Formula	Space group	Case	Theory	Static dielectric constant
Zn2Ga3AlO8 (zinc gallium aluminum oxide)	R-3m, no. 166	+1.5% biaxial strain in the (0001) plane	DFT (r2SCAN)	10.6
Ca6HfSe8	Fm-3m	-	DFT (r2SCAN)	11.7